copper gold sulfide CuAuS in Cmcm, No. 63
functional: DFT-r2SCAN
m_e* along b: 0.26 mₑ
electron mass parallel to the c-axis: 0.28 mₑ
m_e* along a: 0.42 mₑ

C8H17N3O4S2 in P2_1, No. 4
functional: r2SCAN+rVV10
m_e* (2° from [100]): 3.2 mₑ
m_e* along b: 42 mₑ

CsIClF in R3m, No. 160
functional: r2SCAN+rVV10
in-plane electron effective mass m*_ab: 2.4 mₑ
electron mass parallel to the c-axis: 0.65 mₑ

C12H12N2O2S in P-1
functional: r2SCAN+rVV10
m_e* (14° from [100]): 2.2 mₑ
electron mass 8° off the [111] direction: 3.6 mₑ
electron mass 15° off the [01−1] direction: 26 mₑ

Ba2NiTcO6 in R-3m
functional: r2SCAN+U
in-plane electron effective mass m*_ab: 7.2 mₑ
electron mass parallel to the c-axis: 6.7 mₑ

potassium manganese indium bromide KMnInBr4 in P2_1/m, No. 11
functional: r2SCAN+U+rVV10
electron effective mass in a direction tilted 3 degrees from the perpendicular to the ab plane: 0.77 mₑ
m_e* (3° from [100]): 1.1 mₑ
m_e* along b: 1.2 mₑ

strontium palladium plutonium oxide SrPdPuO6 in P-31c, No. 163
functional: DFT-r2SCAN
in-plane electron effective mass m*_ab: 23 mₑ

strontium zinc osmium oxide Sr6ZnOs2O12 in C2/m, No. 12
functional: DFT-r2SCAN
m_e* along b: 6.6 mₑ
electron mass parallel to the c-axis: 8.0 mₑ

C16H14ClNO4 in P-1, No. 2
functional: r2SCAN+rVV10
m_e* along b: 2.9 mₑ
electron mass 24° off the [111] direction: 38 mₑ

rubidium sodium iridium oxide Rb3NaIrO4 in C2/c, No. 15
functional: DFT-r2SCAN
electron effective mass at 12° from the normal to the bc plane: 24 mₑ
m_e* along b: 26 mₑ
effective electron mass at 12° to the c direction: 47 mₑ

Na2TlSbS4 in P-42_1c, No. 114
functional: r2SCAN+rVV10
in-plane electron effective mass m*_ab: 2.5 mₑ
electron mass parallel to the c-axis: 0.91 mₑ

RbTl2TiCl6 in P-1
functional: r2SCAN+U+rVV10
electron mass 10° off the [110] direction: 3.7 mₑ
electron mass 10° off the [1−10] direction: 5.6 mₑ
electron effective mass in a direction tilted 5 degrees from the perpendicular to the ab plane: 8.8 mₑ

potassium thallium palladium bromide KTlPdBr6 in C2, No. 5
functional: r2SCAN+rVV10
electron effective mass in a direction tilted 17 degrees from the perpendicular to the ab plane: 0.47 mₑ
m_e* along b: 0.71 mₑ
m_e* (17° from [100]): 2.6 mₑ

Ba3Al(BO3)3 in R-3
functional: DFT-r2SCAN
in-plane electron effective mass m*_ab: 1.6 mₑ
electron mass parallel to the c-axis: 0.95 mₑ

ordered Ga0.25Al1.75O3 in R-3, No. 148
functional: DFT-r2SCAN
in-plane electron effective mass m*_ab: 0.42 mₑ
electron mass parallel to the c-axis: 0.45 mₑ

thallium indium chromium bromide Tl3In3CrBr8 in C2/m, No. 12
functional: r2SCAN+U+rVV10
m_e* along b: 24 mₑ
electron mass parallel to the c-axis: 24 mₑ

RbPtAtO6 in P312, No. 149
functional: DFT-r2SCAN
in-plane electron effective mass m*_ab: 5.0 mₑ
electron mass parallel to the c-axis: 2.3 mₑ

K2TeS4 in C2/m, No. 12
functional: r2SCAN+rVV10
electron mass 19° off the [101] direction: 0.42 mₑ
m_e* along b: 3.5 mₑ
electron mass 22° off the [10−1] direction: 3.9 mₑ

Cu2HgSiTe2S2 in C2, No. 5
functional: DFT-r2SCAN
m_e* (15° from [100]): 0.18 mₑ
m_e* perpendicular to that axis: 0.12 mₑ

strontium iron iridium oxide SrFeIrO5 in P-1, No. 2
functional: r2SCAN+U
m_e* along b: 0.99 mₑ
electron effective mass at 15° from the normal to the bc plane: 22 mₑ
electron mass 16° off the [10−1] direction: 44 mₑ

magnesium nickel fluoride MgNiF4 in Cmmm, No. 65
functional: r2SCAN+U
electron mass parallel to the c-axis: 11 mₑ

CuMgP2O7 in C2, No. 5
functional: DFT-r2SCAN
m_e* along b: 15 mₑ
electron mass 17° off the [101] direction: 16 mₑ

SrUTaO6 in P-31c
functional: r2SCAN+U
in-plane electron effective mass m*_ab: 8.1 mₑ

ordered Ga0.5Al0.5Br2 in Pnna, No. 52
functional: r2SCAN+rVV10
electron mass parallel to the c-axis: 0.73 mₑ
m_e* along a: 1.6 mₑ
m_e* along b: 1.9 mₑ